DFT results

1. InGeTe glass (atomic ratio In:Ge:Te = 14:22:64): r2SCAN+rVV10 (remark: a learned potential made the glass) ρ 5.595 g cm⁻³, Young's modulus (Y) 24.4 GPa, average coordination number Z 2.95, mean bond length 2.773 angstrom, formation energy per atom -0.0731 eV per atom
2. GeAsTe glass (atomic ratio Ge:As:Te = 28:18:54): r2SCAN+D3 (remark: a learned potential made the glass) calculated band gap (tail states excluded) 1.01 eV
3. Al–Zr–Ti–O glass (20.6 at.% Al, 14.3 at.% Zr, 1.8 at.% Ti and 63.2 at.% O): r2SCAN with HSE06's shift (remark: a learned potential made the glass) calculated Tauc gap 4.62 eV, refractive index (633 nm) 1.938
4. Al–Hf–O glass (19 at.% Al, 17.5 at.% Hf and 63.5 at.% O): r2SCAN with HSE06's shift (remark: a learned potential made the glass) calculated Tauc gap 5.75 eV, refractive index (633 nm) 1.904
5. amorphous La60Si17Hf14Al9 oxide: r2SCAN meta-GGA (remark: a learned potential made the glass) static dielectric constant 19.5
6. AsTeSe glass (atomic ratio As:Te:Se = 30:59:11): r2SCAN with HSE06's shift (remark: a learned potential made the glass; this method failed a lab check: Tauc gap, between like materials) calculated Tauc gap 0.719 eV
7. GeAsTe glass (atomic ratio Ge:As:Te = 37:24:39): r2SCAN with HSE06's shift (remark: a learned potential made the glass; this method failed a lab check: Tauc gap, between like materials) calculated Tauc gap 0.439 eV
8. GaGeSbSe glass (atomic ratio Ga:Ge:Sb:Se = 12:11.5:8:68.5): r2SCAN+D3 (remark: a learned potential made the glass) calculated band gap (tail states excluded) 1.64 eV
9. Si–Al–B–O glass (22.4 at.% Si, 8.2 at.% Al, 5 at.% B and 64.5 at.% O): r2SCAN with HSE06's shift (remark: a learned potential made the glass) calculated Tauc gap 7.12 eV, refractive index (633 nm) 1.506
10. In$_{26.2}$Zn$_{7.9}$Ga$_{7.5}$O$_{58.4}$ glass: r2SCAN+rVV10 (remark: a learned potential made the glass) ρ 6.463 g cm⁻³, Young's modulus (Y) 109 GPa, mean cation coordination number 5.21, mean bond length 2.094 angstrom, formation energy per atom -1.79 eV per atom
11. In$_{20.6}$Sn$_{16.2}$O$_{63.2}$ glass: r2SCAN with HSE06's shift (remark: a learned potential made the glass) refractive index (633 nm) 2.106
12. Sn–In–Ge–O glass (17.3 at.% Sn, 12.4 at.% In, 5.7 at.% Ge and 64.6 at.% O): r2SCAN meta-GGA (remark: a learned potential made the glass) static dielectric constant 14.0
13. AgSbS glass (atomic ratio Ag:Sb:S = 5:21:74): r2SCAN meta-GGA (remark: a learned potential made the glass) static dielectric constant 11.4
14. Ti$_{28}$Hf$_{5.3}$O$_{66.7}$ glass: r2SCAN with HSE06's shift (remark: a learned potential made the glass) calculated Tauc gap 4.13 eV, refractive index (633 nm) 2.361
15. Si–Y–Al–O glass (17.5 at.% Si, 13.1 at.% Y, 5.8 at.% Al and 63.5 at.% O): r2SCAN meta-GGA (remark: a learned potential made the glass) static dielectric constant 9.01
16. Hf–Lu–Al–Si–O glass (12.7 at.% Hf, 10.5 at.% Lu, 7.3 at.% Al, 5.8 at.% Si and 63.7 at.% O): r2SCAN meta-GGA (remark: a learned potential made the glass) static dielectric constant 12.9
17. Zn–Sn–Ga–O glass (29.6 at.% Zn, 8.4 at.% Sn, 6.2 at.% Ga and 55.8 at.% O): r2SCAN+rVV10 (remark: a learned potential made the glass) ρ 5.808 g cm⁻³, Young's modulus (Y) 98.5 GPa, mean cation coordination number 4.65, mean bond length 1.999 angstrom, formation energy per atom -1.67 eV per atom
18. Si:H glass (80 at.% Si and 20 at.% H, 2.286 g/cm3): r2SCAN+rVV10 (remark: a learned potential made the glass) Young's modulus (Y) 103 GPa, average coordination number Z 4.00, mean bond length 2.330 angstrom, formation energy per atom 0.237 eV per atom, scalar pressure 3.8 GPa
19. Si–B–Sr–Ti–O glass (19.7 at.% Si, 7.7 at.% B, 5.5 at.% Sr, 3.6 at.% Ti and 63.6 at.% O): r2SCAN+rVV10 (remark: a learned potential made the glass) ρ 2.739 g cm⁻³, Young's modulus (Y) 57.6 GPa, mean cation coordination number 4.39, mean bond length 1.866 angstrom, formation energy per atom -2.97 eV per atom
20. Mg–Si–Al–O glass (21.4 at.% Mg, 11.7 at.% Si, 8.8 at.% Al and 58.1 at.% O): r2SCAN meta-GGA (remark: a learned potential made the glass) formation energy per atom -2.957 eV per atom
21. SiBN:H glass (33 at.% Si, 26 at.% B, 19 at.% N and 22 at.% H, 1.911 g/cm3): r2SCAN+rVV10 (remark: a learned potential made the glass) Young's modulus (Y) 84.9 GPa, average coordination number Z 3.83, mean bond length 1.916 angstrom, formation energy per atom -0.246 eV per atom, scalar pressure -1.3 GPa
22. Si:H glass (63 at.% Si and 37 at.% H, 2.088 g/cm3): r2SCAN with HSE06's shift (remark: a learned potential made the glass; this method failed a lab check: refractive index) refractive index (633 nm) 3.445
23. amorphous Al66Ca34 oxide: r2SCAN+rVV10 (remark: a learned potential made the glass) ρ 2.935 g cm⁻³, Young's modulus (Y) 102 GPa, mean cation coordination number 4.80, mean bond length 2.043 angstrom, formation energy per atom -3.28 eV per atom
24. Si–K–O glass (28.6 at.% Si, 9.5 at.% K and 61.9 at.% O): r2SCAN with HSE06's shift (remark: a learned potential made the glass) calculated Tauc gap 6.33 eV, refractive index (633 nm) 1.467